Calculated properties

| Formula | System | Method | Remark | Thermodynamic energy threshold E_thr at 0 K [eV] |
|---|---|---|---|---|
| the gas-phase dissociative electron attachment e⁻ + InF3(OMe2) → InF2(OMe2) + F⁻ | - | CCSD(T)//ωB97X-D3(BJ) | not checked against measurements | 1.47 |
| gas-phase dissociative ionization e⁻ + Co(CO)2(NO)(thf) → Co(CO)2(thf)⁺ + NO + 2 e⁻ | thf: tetrahydrofuran | ωB97M-V//ωB97X-D3(BJ) | not checked against measurements; spin-contaminated | 7.17 |
| gas-phase dissociative electron attachment e⁻ + SiMe3(hfac) → SiMe3 + hfac⁻ | hfac: hexafluoroacetylacetonato | PBE0-D3(BJ)//ωB97X-D3(BJ) | not checked against measurements | 0.42 |
| gas-phase dissociative ionization e⁻ + SiMe3(OAc) → SiMe2(OAc) + CH3⁺ + 2 e⁻ | - | CCSD(T)//ωB97X-D3(BJ) | not checked against measurements | 13.73 |
| gas-phase dissociative ionization e⁻ + Se(NH2)(NEt2) → Se(NEt2) + NH2⁺ + 2 e⁻ | - | PBE0-D3(BJ)//ωB97X-D3(BJ) | not checked against measurements | 13.21 |
| gas-phase ion-pair formation e⁻ + PtCp(OH) → Pt(OH)⁻ + Cp⁺ + e⁻ | - | CCSD(T)//ωB97X-D3(BJ) | not checked against measurements | 10.05 |
| gas-phase dissociative ionization e⁻ + Hf(NiPr2)(OMe)3 → Hf(NiPr2)(OMe)2 + OCH3⁺ (rearranged) + 2 e⁻ | - | B2GP-PLYP-D3(BJ)//ωB97X-D3(BJ) | not checked against measurements | 12.40 |
| gas-phase dissociative electron attachment e⁻ + PdCp(allyl) → PdCp⁻ (rearranged) + allyl | - | CCSD(T)//ωB97X-D3(BJ) | not checked against measurements | 1.93 |